Calculated properties

Formula  Space group  Case  Method  Elastic Debye temperature [K]  experiment
SnSi4Ge5  Cm  -  PET-OMAD-S (machine-learned potential)  346.6  -
Ge11C  Cm  -  PET-OMAD-S (machine-learned potential)  337.0  -
YGa2AlN4  P2/m  constrained to the YSc2AlN4 lattice  DFT-LDA  491.8  -
Hf2Li  I4/mmm  -  DFT (PBEsol)  211.8  -
SnSi2  I-4m2  -  DFT (PBE)  379.4  -
Au6CdZrSe6  R3  -  DFT (PBE)  114.8  -
alpha-quartz SiO2  P3221  -  BKS (force field)  555.5  Debye temperature 572 K (alpha-quartz, single crystal, 298 K, from elastic constants)
TaMoC2  P4/mmm  constrained to the ZrTaC2 lattice  r2SCAN meta-GGA  543.9  -
Ga3P2As  Imm2  -  MACE-MPA-0 (machine-learned potential)  368.4  -
Ga3AlN4  P3m1  -  DFT (PBEsol)  664.9  -
YInN2  R-3m  -  DFT (PBE)  496.0  -
Ga2ScAlO6  R-3  -  DFT (PBEsol)  683.5  -
SnCdS2  P4/mmm  -  DFT (PBE)  275.4  -
MoSn2  I4/mmm  -  DFT (PBEsol)  390.2  -
Mg3S2Te  P3m1  -  DFT (PBE)  274.4  -
Ga6Al2NP7  Pm  -  MACE-MPA-0+D3(BJ) (machine-learned potential)  411.0  -